{"compound": "oxidative addition of H2O to Rh(hfac)(CO) in the gas phase, giving RhH(hfac)(OH)(CO)", "system": "hfac: hexafluoroacetylacetonate", "method": "transition-state theory with Eckart tunneling on PW6B95-D3(BJ)//ωB97X-D3(BJ)", "remark": "the same calculation in ωB97M-V missed its lab check on rates; may be far slower at low pressure", "log10 k_HPL at 100 °C (k in cm³/molecule/s)": -16.9, "log10 k_HPL at 200 °C (k in cm³/molecule/s)": -16.2, "log10 k_HPL at 300 °C (k in cm³/molecule/s)": -15.8, "log10 k_HPL at 400 °C (k in cm³/molecule/s)": -15.4}
{"compound": "4H-carborundum", "space_group": "P63mc", "system": "Si-Ga pair (Si(C)–Ga(Si)), 4H polytype, charge 0, spin 1/2, on the hexagonal site of Si and the quasi-cubic site of C, about Cs symmetry, nucleus: Si with 3 C at 1.87 to 1.88 Å and 1 Si at 2.15 Å, 2.15 Å from the atom with the most spin, mean of 2 alike", "method": "r²SCAN on HSE06 geometries", "local spin population from Voronoi analysis [electrons]": 0.019}